Simulation summary

YAcSr2O4I2 (Amm2, no. 38); r2SCAN; shear modulus (Hill average) 14.52 GPa; Young's modulus (Hill average) 38.71 GPa; Poisson's ratio (Hill average) 0.334; longitudinal speed of sound in a polycrystal 3.254 km/s; transverse speed of sound in a polycrystal 1.626 km/s; elastic Debye temperature 187.1 K
Al2GaB3N6 (P31m); LDA (remark: doubtful: it includes the strain energy of another functional's geometry); energy of mixing from AlBN2 and GaBN2 in the P3m1 structure -1.598 meV/atom
Zn3ZrY2 (P-3m1, no. 164), (10-10) surface plane, 16.8 Å thick layer; MGGAC; computed band gap 0.0 eV
Bi2O2S (Pnnm, no. 58), (1 0 0) surface plane, 7.6 Å thick layer; r2SCAN; surface energy 0.5 J/m2
NbYb2AsO8 (I-4m2, no. 119); r2SCAN0 (remark: doubtful: it includes the strain energy of another functional's geometry); energy of mixing from YbNbO4 and YbAsO4 in the I41/amd structure 3.408 meV/atom
Mo8Ti (C2/m, no. 12); r2SCAN; density of states within about 0.2 eV of the Fermi level 0.526 states/eV per atom
Al2SbBi (I-42d, no. 122), (1 1 0) surface plane, 13.3 Å thick layer; SevenNet-l3i5 (machine-learned potential); surface energy 0.4 J/m2
Cd3MgS2Se2 (Fmm2, no. 42), As substitutional on S, 1/8 substitution; r2SCAN; lattice constant a 8.501 Å; lattice constant b 8.525 Å; lattice constant c 11.75 Å; mean distance from the doped site to its 4 nearest neighbours 2.616 Å; change in volume per atom 0.914 %